First-principles data

When a neutral vacant Ge site (Va_{Ge}) (site 3 of 3) in Rh5Ge7 in I4mm (36-atom cell) is calculated with HSE03 (remark: doubtful: the average over energy may be far from the value at the Fermi level itself, and can even change the other way), the mean density of states in a window of roughly ±0.4 eV centred on EF is 0.356 states/eV per atom. When a neutral Ag-on-Ga antisite defect (Ag_{Ga}) (next to 2 Ag and 10 Ga) in AgGa7 in Fm-3m (32-atom cell) is calculated with HSE06 hybrid DFT (remark: doubtful), the mean density of states in a window of roughly ±0.4 eV centred on EF is 0.314 states/eV per atom. When ZrTi2Pt9 in P4/mmm is calculated with HSE06 hybrid DFT (remark: doubtful: the average over energy may be far from the value at the Fermi level itself, and can even change the other way), the mean density of states in a window of roughly ±0.4 eV centred on EF is 0.286 states/eV per atom. When Nb6VAl in Pm-3 is calculated with HSE06 hybrid DFT, the mean density of states in a window of roughly ±0.4 eV centred on EF is 0.836 states/eV per atom. We ran r2SCAN meta-GGA on CoNi3Si4 in Pmc2_1 and found that its mean density of states in a window of roughly ±0.4 eV centred on EF is 0.265 states/eV per atom. When a Mn-for-Hf substitution (Mn_{Hf}) in HfTi3C2 in P-3m1 (25% Mn) is calculated with GGA-PBEsol, the mean density of states in a window of roughly ±0.4 eV centred on EF is 0.856 states/eV per atom, the spin polarization near the Fermi level is 0.60 %, the net magnetic moment of the simulation cell (spin only) is 2.042 Bohr magnetons and the maximum spin magnetic moment on a single atom is 1.467 Bohr magnetons. When a neutral vacant Si site (Va_{Si}) (next to 2 Ir and 7 Ti) in Ti3Ir2Si3 in Cmcm (48-atom cell) is calculated with BEEF-vdW, the mean density of states in a window of roughly ±0.4 eV centred on EF is 0.688 states/eV per atom. When MgTi2Pd9 in P4/mmm is calculated with HSE06 hybrid DFT, the mean density of states in a window of roughly ±0.4 eV centred on EF is 0.359 states/eV per atom. When a neutral Ag-on-Ni antisite defect (Ag_{Ni}) (next to 6 Te) in Ni2AgTe3 in P-3m1 (36-atom cell) is calculated with optB86b-vdW, the mean density of states in a window of roughly ±0.4 eV centred on EF is 0.367 states/eV per atom. We ran GGA-PBEsol on an Y-for-Ca substitution (Y_{Ca}) in Ca2Pd3Al4Ge in P-4m2 (1 in 8) and found that its mean density of states in a window of roughly ±0.4 eV centred on EF is 0.450 states/eV per atom. When a Ru-for-Rh substitution (Ru_{Rh}) in Ti2Rh in I4/mmm (1 in 9) is calculated with TM, the mean density of states in a window of roughly ±0.4 eV centred on EF is 0.656 states/eV per atom. When a Cd-for-Al substitution (Cd_{Al}) in Ba3AlO5 in I4/mcm (1 in 8) is calculated with HSE06 hybrid DFT, the mean density of states in a window of roughly ±0.4 eV centred on EF is 0.599 states/eV per atom.